Calculated properties

| Compound | Space group | Case | Method | Remark | Result |
|---|---|---|---|---|---|
| LiNbO3 | R3c | LiNbO3-type structure, in tension along [2-1-10], other stresses relaxed | DFT-r2SCAN | - | tensile stress (true) at 8.7% extension 10.4 GPa; tensile stress (true) at 10% extension 10.1 GPa; tensile stress (true) at 12.5% extension 9.68 GPa |
| cubic purple gold | Fm-3m | fluorite structure, uniaxial tension along [110], all other stress components relaxed | DFT-PBEsol | - | tensile stress (true) at 15% extension 14.6 GPa; tensile stress (true) at 17.5% extension 15.0 GPa; tensile stress (true) at 20% extension 15.1 GPa; tensile stress (true) at 22.5% extension 15.2 GPa; tensile stress (true) at 25% extension 15.0 GPa |
| hexagonal aluminum nitride | P6<sub>3</sub>mc | wurtzite, [0001] tension at a fixed hydrostatic pressure of 8 GPa, other stress components relaxed, stress and strain relative to the hydrostatic state | DFT-r2SCAN | - | tensile stress (true) at 1% extension 3.60 GPa; tensile stress (true) at 2.5% extension 9.29 GPa; tensile stress (true) at 5% extension 19.1 GPa; tensile stress (true) at 7.5% extension 28.7 GPa; tensile stress (true) at 10% extension 37.6 GPa; tensile stress (true) at 12.5% extension 45.1 GPa |
| cubic copper | Fm-3m | tensile axis [100], superimposed isotropic tension held at 2 GPa, remaining stresses relaxed, with the hydrostatically expanded crystal as the stress and strain reference | DFT-r2SCAN | past the first instability in r2SCAN | tensile stress (true) at 25.6% extension 23.4 GPa; tensile stress (true) at 26.2% extension 23.6 GPa; tensile stress (true) at 27.5% extension 24.2 GPa; tensile stress (true) at 30% extension 25.1 GPa; tensile stress (true) at 32.5% extension 25.6 GPa; tensile stress (true) at 35% extension 25.8 GPa |
| cubic iridium | Fm-3m | under [221] uniaxial tensile stress | DFT-r2SCAN | past the first instability in r2SCAN | tensile stress (true) at 7.5% extension 32.6 GPa; tensile stress (true) at 8.8% extension 34.5 GPa; tensile stress (true) at 10% extension 35.3 GPa; tensile stress (true) at 11.2% extension 35.0 GPa; tensile stress (true) at 12.5% extension 32.2 GPa |
| cubic carbon | Fd-3m | uniaxial deformation normal to the (100) planes, Poisson effect suppressed | DFT-r2SCAN | past the first instability in r2SCAN | tensile stress (true) at 33% extension 227.0 GPa; tensile stress (true) at 36% extension 234.2 GPa; tensile stress (true) at 39% extension 235.1 GPa; tensile stress (true) at 42% extension 232.5 GPa; tensile stress (true) at 45% extension 225.3 GPa |
| gallium(III) arsenide | F-43m | ordered substitutional alloy with Sb occupying 1/4 of the As sites, neutral Ga<sub>4</sub>As<sub>3</sub>Sb supercell, space group P-43m, uniaxial tension along [111], all other stress components relaxed | RPBE | - | tensile stress (true) at 13.5% extension 8.49 GPa; tensile stress (true) at 15% extension 8.38 GPa; tensile stress (true) at 17.5% extension 7.19 GPa |
| trigonal silicon dioxide | P3<sub>1</sub>21 | α-quartz type, under purely uniaxial tensile stress along [10-10] | RPBE | - | tensile stress (true) at 27.5% extension 42.3 GPa; tensile stress (true) at 30% extension 46.0 GPa; tensile stress (true) at 32.5% extension 49.4 GPa; tensile stress (true) at 35% extension 52.5 GPa; tensile stress (true) at 37.5% extension 53.8 GPa |